Computed values

[DFT-PBE] rock-salt hafnium carbide (space group Fm-3m), +0.5% biaxial strain in the (001) plane: atomic volume = 12.6 Å^3/atom